{"compound": "RbTi2Cl6", "space_group": "C2/m, monoclinic", "method": "r2SCAN+U+rVV10 shifted to the HSE06 gap", "calculated energy difference ΔE (absorption onset minus band gap) [eV]": 0.00, "absorption threshold for vertical transitions at α = 10 μm⁻¹ [eV]": 1.04, "absorption coefficient at 589 nm from direct transitions [per μm]": 0.027, "maximum theoretical PV efficiency for a 0.5-micrometer-thick absorber (direct absorption only) [%]": 18.2}
{"compound": "Cs4OsO4", "space_group": "I4/m, tetragonal", "method": "r2SCAN shifted to the HSE06 gap", "calculated energy difference ΔE (absorption onset minus band gap) [eV]": 0.62, "absorption threshold for vertical transitions at α = 10 μm⁻¹ [eV]": 2.91, "absorption coefficient at 589 nm from direct transitions [per μm]": 0.00, "maximum theoretical PV efficiency for a 0.5-micrometer-thick absorber (direct absorption only) [%]": 2.4}
{"compound": "AgCuZrS3", "space_group": "Cmcm, orthorhombic", "method": "r2SCAN shifted to the HSE06 gap", "calculated energy difference ΔE (absorption onset minus band gap) [eV]": 0.05, "absorption threshold for vertical transitions at α = 10 μm⁻¹ [eV]": 2.42, "absorption coefficient at 589 nm from direct transitions [per μm]": 4.9, "maximum theoretical PV efficiency for a 0.5-micrometer-thick absorber (direct absorption only) [%]": 31.3}
{"compound": "KPdCr2O8", "space_group": "P-3, trigonal", "method": "r2SCAN shifted to the HSE06 gap", "calculated energy difference ΔE (absorption onset minus band gap) [eV]": 0.14, "absorption threshold for vertical transitions at α = 10 μm⁻¹ [eV]": 1.87, "absorption coefficient at 589 nm from direct transitions [per μm]": 4.1, "maximum theoretical PV efficiency for a 0.5-micrometer-thick absorber (direct absorption only) [%]": 21.3}
{"compound": "C12H16NiS8", "space_group": "P1", "method": "r2SCAN+rVV10 shifted to the HSE06 gap", "calculated energy difference ΔE (absorption onset minus band gap) [eV]": 0.00, "absorption threshold for vertical transitions at α = 10 μm⁻¹ [eV]": 0.64, "absorption coefficient at 589 nm from direct transitions [per μm]": 1.3, "maximum theoretical PV efficiency for a 0.5-micrometer-thick absorber (direct absorption only) [%]": 5.3}
{"compound": "CaCdO2", "space_group": "P4/mmm, tetragonal", "method": "r2SCAN shifted to the HSE06 gap", "calculated energy difference ΔE (absorption onset minus band gap) [eV]": 1.05, "absorption threshold for vertical transitions at α = 10 μm⁻¹ [eV]": 3.95, "absorption coefficient at 589 nm from direct transitions [per μm]": 0.00, "maximum theoretical PV efficiency for a 0.5-micrometer-thick absorber (direct absorption only) [%]": 3.8}
{"compound": "Sr2USe4", "space_group": "Pbam, orthorhombic", "method": "r2SCAN+rVV10 shifted to the HSE06 gap", "calculated energy difference ΔE (absorption onset minus band gap) [eV]": 0.41, "absorption threshold for vertical transitions at α = 10 μm⁻¹ [eV]": 3.34, "absorption coefficient at 589 nm from direct transitions [per μm]": 0.00, "maximum theoretical PV efficiency for a 0.5-micrometer-thick absorber (direct absorption only) [%]": 5.9}
{"compound": "SrSc2Te4", "space_group": "Pnma, orthorhombic", "method": "r2SCAN+rVV10 shifted to the HSE06 gap", "calculated energy difference ΔE (absorption onset minus band gap) [eV]": 0.53, "absorption threshold for vertical transitions at α = 10 μm⁻¹ [eV]": 2.08, "absorption coefficient at 589 nm from direct transitions [per μm]": 11, "maximum theoretical PV efficiency for a 0.5-micrometer-thick absorber (direct absorption only) [%]": 19.3}
{"compound": "RaCeN2", "space_group": "P63/mmc, hexagonal", "method": "r2SCAN shifted to the HSE06 gap", "calculated energy difference ΔE (absorption onset minus band gap) [eV]": 0.27, "absorption threshold for vertical transitions at α = 10 μm⁻¹ [eV]": 2.17, "absorption coefficient at 589 nm from direct transitions [per μm]": 6.0, "maximum theoretical PV efficiency for a 0.5-micrometer-thick absorber (direct absorption only) [%]": 23.2}
{"compound": "8-MnP4", "method": "r2SCAN shifted to the HSE06 gap", "calculated energy difference ΔE (absorption onset minus band gap) [eV]": 0.25, "absorption threshold for vertical transitions at α = 10 μm⁻¹ [eV]": 2.49, "absorption coefficient at 589 nm from direct transitions [per μm]": 4.8, "maximum theoretical PV efficiency for a 0.5-micrometer-thick absorber (direct absorption only) [%]": 23.8}
{"compound": "NiMn2(PO4)3", "space_group": "C2", "method": "r2SCAN+U shifted to the HSE06 gap", "calculated energy difference ΔE (absorption onset minus band gap) [eV]": 0.14, "absorption threshold for vertical transitions at α = 10 μm⁻¹ [eV]": 2.35, "absorption coefficient at 589 nm from direct transitions [per μm]": 0.00, "maximum theoretical PV efficiency for a 0.5-micrometer-thick absorber (direct absorption only) [%]": 14.9}
{"compound": "BaAg2SiSeS3", "space_group": "P1, triclinic", "method": "r2SCAN shifted to the HSE06 gap", "calculated energy difference ΔE (absorption onset minus band gap) [eV]": 1.31, "absorption threshold for vertical transitions at α = 10 μm⁻¹ [eV]": 3.59, "absorption coefficient at 589 nm from direct transitions [per μm]": 0.045, "maximum theoretical PV efficiency for a 0.5-micrometer-thick absorber (direct absorption only) [%]": 4.6}
{"compound": "K2NaPu3O12", "space_group": "R-3m, rhombohedral", "method": "r2SCAN shifted to the HSE06 gap", "calculated energy difference ΔE (absorption onset minus band gap) [eV]": 0.41, "absorption threshold for vertical transitions at α = 10 μm⁻¹ [eV]": 2.99, "absorption coefficient at 589 nm from direct transitions [per μm]": 0.00, "maximum theoretical PV efficiency for a 0.5-micrometer-thick absorber (direct absorption only) [%]": 5.8}
{"compound": "In2SnTe4", "space_group": "P-42m, tetragonal", "method": "r2SCAN+rVV10 shifted to the HSE06 gap", "calculated energy difference ΔE (absorption onset minus band gap) [eV]": 0.83, "absorption threshold for vertical transitions at α = 10 μm⁻¹ [eV]": 1.44, "absorption coefficient at 589 nm from direct transitions [per μm]": 14, "maximum theoretical PV efficiency for a 0.5-micrometer-thick absorber (direct absorption only) [%]": 5.0}
{"compound": "Sr2AlVO5", "space_group": "Ima2, orthorhombic", "method": "r2SCAN+U shifted to the HSE06 gap", "calculated energy difference ΔE (absorption onset minus band gap) [eV]": 0.24, "absorption threshold for vertical transitions at α = 10 μm⁻¹ [eV]": 5.11, "absorption coefficient at 589 nm from direct transitions [per μm]": 0.00, "maximum theoretical PV efficiency for a 0.5-micrometer-thick absorber (direct absorption only) [%]": 6.0}
{"compound": "Ag3ReBr2F6", "space_group": "C2/m, monoclinic", "method": "r2SCAN shifted to the HSE06 gap", "calculated energy difference ΔE (absorption onset minus band gap) [eV]": 0.08, "absorption threshold for vertical transitions at α = 10 μm⁻¹ [eV]": 2.16, "absorption coefficient at 589 nm from direct transitions [per μm]": 6.6, "maximum theoretical PV efficiency for a 0.5-micrometer-thick absorber (direct absorption only) [%]": 25.4}
{"compound": "Bi4GeTe7", "space_group": "P-3m1, trigonal", "method": "r2SCAN+rVV10 shifted to the HSE06 gap", "calculated energy difference ΔE (absorption onset minus band gap) [eV]": 0.13, "absorption threshold for vertical transitions at α = 10 μm⁻¹ [eV]": 1.39, "absorption coefficient at 589 nm from direct transitions [per μm]": 100, "maximum theoretical PV efficiency for a 0.5-micrometer-thick absorber (direct absorption only) [%]": 27.7}
{"compound": "TeS2", "space_group": "R-3m, rhombohedral", "method": "r2SCAN+rVV10 shifted to the HSE06 gap", "calculated energy difference ΔE (absorption onset minus band gap) [eV]": 0.47, "absorption threshold for vertical transitions at α = 10 μm⁻¹ [eV]": 1.68, "absorption coefficient at 589 nm from direct transitions [per μm]": 22, "maximum theoretical PV efficiency for a 0.5-micrometer-thick absorber (direct absorption only) [%]": 19.0}
{"compound": "Sr2PtSnO6", "space_group": "P21/c, monoclinic", "method": "r2SCAN shifted to the HSE06 gap", "calculated energy difference ΔE (absorption onset minus band gap) [eV]": 0.53, "absorption threshold for vertical transitions at α = 10 μm⁻¹ [eV]": 2.92, "absorption coefficient at 589 nm from direct transitions [per μm]": 0.00, "maximum theoretical PV efficiency for a 0.5-micrometer-thick absorber (direct absorption only) [%]": 9.2}
{"compound": "Ba2GaSbO", "space_group": "P21/m", "method": "r2SCAN+rVV10 shifted to the HSE06 gap", "calculated energy difference ΔE (absorption onset minus band gap) [eV]": 0.20, "absorption threshold for vertical transitions at α = 10 μm⁻¹ [eV]": 1.70, "absorption coefficient at 589 nm from direct transitions [per μm]": 27, "maximum theoretical PV efficiency for a 0.5-micrometer-thick absorber (direct absorption only) [%]": 13.0}
{"compound": "K3AgCo2F9", "space_group": "C2/m, monoclinic", "method": "r2SCAN+U shifted to the HSE06 gap", "calculated energy difference ΔE (absorption onset minus band gap) [eV]": 0.09, "absorption threshold for vertical transitions at α = 10 μm⁻¹ [eV]": 1.69, "absorption coefficient at 589 nm from direct transitions [per μm]": 16, "maximum theoretical PV efficiency for a 0.5-micrometer-thick absorber (direct absorption only) [%]": 27.5}
{"compound": "K2MgZnP2", "space_group": "Ibam, orthorhombic", "method": "r2SCAN shifted to the HSE06 gap", "calculated energy difference ΔE (absorption onset minus band gap) [eV]": 0.39, "absorption threshold for vertical transitions at α = 10 μm⁻¹ [eV]": 3.24, "absorption coefficient at 589 nm from direct transitions [per μm]": 0.0057, "maximum theoretical PV efficiency for a 0.5-micrometer-thick absorber (direct absorption only) [%]": 11.2}
{"compound": "BaScHS2", "space_group": "P4/mmm, tetragonal", "method": "r2SCAN shifted to the HSE06 gap", "calculated energy difference ΔE (absorption onset minus band gap) [eV]": 0.42, "absorption threshold for vertical transitions at α = 10 μm⁻¹ [eV]": 2.88, "absorption coefficient at 589 nm from direct transitions [per μm]": 0.00, "maximum theoretical PV efficiency for a 0.5-micrometer-thick absorber (direct absorption only) [%]": 6.3}
{"compound": "GdBi2O4Br", "space_group": "P4/mmm, tetragonal", "method": "r2SCAN shifted to the HSE06 gap", "calculated energy difference ΔE (absorption onset minus band gap) [eV]": 1.09, "absorption threshold for vertical transitions at α = 10 μm⁻¹ [eV]": 4.51, "absorption coefficient at 589 nm from direct transitions [per μm]": 0.00, "maximum theoretical PV efficiency for a 0.5-micrometer-thick absorber (direct absorption only) [%]": 1.5}